Simulation summary

compound	system	theory	remark	core-level Hf 4f7/2 binding-energy shift (relative to the substrate's own line) [eV]
amorphous HfO2 with 6.7 F atoms/nm²	surface Hf atom (bonded to 5 F and O, and to O of the adsorbate; 1.8 Å below the adsorbate-free surface's top heavy atom) beside intact adsorbed H2O2, coverage 0.84 × 10¹⁴ cm⁻²	HSE06 ΔSCF on r2SCAN+rVV10 geometries	its lab check passed, but had no case like this; one small patch, and a learned potential made the glass; the surface is metastable, as it has a lower form; a bond of the surface opens; less sure for a transition metal in a compound	1.53